First-principles data

## orthorhombic cadmium tin sulfide (CdSn<sub>2</sub>S<sub>3</sub>) (Imm2), freestanding sheet, 1 layer
rVV10 results
nearest-neighbor distance averaged over all atoms: 2.624 Å
geometric thickness (center to center of the outermost atoms): 5.314 Å
lattice parameter a: 4.080 Å
b: 4.497 Å

## Cd2ZnTe3 (Cc), (010) surface, 13.5 Å film
HSE06 results
nearest-neighbor distance averaged over all atoms: 2.694 Å
separation of the film's two opposite outermost atomic planes: 11.91 Å
minimum interatomic distance: 2.602 Å

## rhombohedral magnesium cadmium zinc telluride (MgCdZn<sub>2</sub>Te<sub>4</sub>) (R3m), (11-20) surface, 11.0 Å film
HSE06 results
nearest-neighbor distance averaged over all atoms: 2.671 Å
separation of the film's two opposite outermost atomic planes: 9.645 Å
minimum interatomic distance: 2.595 Å

## RuIrCuAl (P4mm), (110) surface, 4.0 Å film
r2SCAN results
nearest-neighbor distance averaged over all atoms: 2.465 Å
separation of the film's two opposite outermost atomic planes: 2.505 Å
minimum interatomic distance: 2.428 Å

## monoclinic zinc chromium oxide (Zn<sub>2</sub>Cr<sub>3</sub>O<sub>8</sub>) (C2/m), (100) surface, 4.7 Å film
r2SCAN results
nearest-neighbor distance averaged over all atoms: 1.880 Å
separation of the film's two opposite outermost atomic planes: 2.931 Å
minimum interatomic distance: 1.868 Å

## sodium titanium sulfide (NaTiS<sub>2</sub>), (11-20)-oriented film, about 10 Å thick, with Li for the outermost Na
PBEsol results
nearest-neighbor distance averaged over all atoms: 2.446 Å
geometric thickness (center to center of the outermost atoms): 8.945 Å
nearest-neighbour distance from a substitution site to the rest of the slab: 2.484 Å

## RhPdBi4 (P4/mmm), (101) surface, 11.6 Å film
r2SCAN results
nearest-neighbor distance averaged over all atoms: 2.859 Å
separation of the film's two opposite outermost atomic planes: 9.660 Å
minimum interatomic distance: 2.821 Å

## (001) orthorhombic Sr<sub>3</sub>GeO surface (Pnma), 14.1 Å film
PBEsol results
remark: doubtful: the cell's symmetry or starting geometry may have kept it from a lower structure
nearest-neighbor distance averaged over all atoms: 2.625 Å

## (11-20) hexagonal Co-Ag-Al compound Co<sub>2</sub>AgAl surface (P-6m2), 5.3 Å film
r2SCAN results
nearest-neighbor distance averaged over all atoms: 2.447 Å
separation of the film's two opposite outermost atomic planes: 4.323 Å
minimum interatomic distance: 2.356 Å

## K2PdS2 (Cmc21), (010) surface, 11.5 Å film
HSE06 results
nearest-neighbor distance averaged over all atoms: 2.626 Å
separation of the film's two opposite outermost atomic planes: 10.28 Å
minimum interatomic distance: 2.359 Å

## (001) tetragonal Ti-Al compound TiAl<sub>8</sub> surface (I4/mmm), 3.9 Å film
r2SCAN results
nearest-neighbor distance averaged over all atoms: 2.747 Å
separation of the film's two opposite outermost atomic planes: 2.221 Å
minimum interatomic distance: 2.731 Å

## (010) monoclinic ZnSnAsSb surface (Cc), 12.9 Å film
HSE06 results
nearest-neighbor distance averaged over all atoms: 2.558 Å
separation of the film's two opposite outermost atomic planes: 11.33 Å
minimum interatomic distance: 2.446 Å